Calculations on AuCuGa2Ta8 (space group P4212) (superlattice with a 2 + 2 repeat) with r2SCAN yield an atomic volume of 17.0 Å3/atom.
Calculations on AuIn4Sb (space group R-3m) with PBEsol yield an atomic volume of 26.8 Å3/atom.